First-principles data

- GaAl2P3 (P3m1), -1.2% biaxial strain in the (0001) plane: PBEsol lowest zone-center optical phonon frequency (negative if imaginary) 79.10 cm⁻¹, mean κ_lat (T = 300 K) 45.44 W/(m·K), κL perpendicular to c at room temperature 50.97 W/(m·K), lattice thermal conductivity κL along c at room temperature 34.37 W/(m·K), lattice thermal conductivity (κxx + κyy + κzz)/3 at room temperature with one isotope per element 46.58 W/(m·K)
- intermetallic HfRh2Cu (P4/mmm, No. 123): PBEsol lowest zone-center optical phonon frequency (negative if imaginary) 126.7 cm⁻¹, phonon resistivity ρph perpendicular to c at room temperature 19.75 μΩ·cm, c-axis electron-phonon resistivity at room temperature 30.62 μΩ·cm, EPC constant λ 0.326, electron mean free path at room temperature 6.588 nm
- Ca2Zn3S4Se (I-4m2): r2SCAN lowest zone-center optical phonon frequency (negative if imaginary) -25.55 cm⁻¹, orientationally averaged electronic relative permittivity εr,∞ 4.711, n_avg (long-wavelength limit, mean over directions) 2.170, optical birefringence (extraordinary minus ordinary) -0.025
- ZrNiCuAl (F-43m), +1.5% biaxial strain in the (001) plane: MACE-MPA-0 (machine-learned potential) lowest zone-center optical phonon frequency (negative if imaginary) 116.4 cm⁻¹
- SrAlGaB2O7 (R3, No. 146), +1.5% isotropic strain within the (0001) plane: MACE-MPA-0 (machine-learned potential) lowest zone-center optical phonon frequency (negative if imaginary) 42.51 cm⁻¹
- lithium tantalum sulfide LiTaS3 (R3c, No. 161): PBEsol lowest zone-center optical phonon frequency (negative if imaginary) -42.98 cm⁻¹
- YRu2GeP (I4mm, No. 107): PET-OMat-S (machine-learned potential) lowest zone-center optical phonon frequency (negative if imaginary) 117.0 cm⁻¹
- KTaF6 (R-3), on the lattice of TlTaF6: r2SCAN lowest zone-center optical phonon frequency (negative if imaginary) 46.07 cm⁻¹, orientationally averaged electronic relative permittivity εr,∞ 1.610, n_avg (long-wavelength limit, mean over directions) 1.269, optical birefringence (extraordinary minus ordinary) 0.000
- BaAg2SiS3Se (P1, No. 1): HISS (remark: doubtful) lowest zone-center optical phonon frequency (negative if imaginary) 27.49 cm⁻¹
- strontium chromium fluoride SrCrF6 (R-3m, No. 166): r2SCAN (remark: doubtful: the run may have ended in a false, metastable or unconverged electronic or spin state) lowest zone-center optical phonon frequency (negative if imaginary) -706.7 cm⁻¹
- intermetallic Au7Zn (Fm-3m, No. 225): PET-OMAD-S (machine-learned potential) lowest zone-center optical phonon frequency (negative if imaginary) 37.02 cm⁻¹
- titanium indium oxide Ti6In2O (P-3m1, No. 164): HISS lowest zone-center optical phonon frequency (negative if imaginary) 121.5 cm⁻¹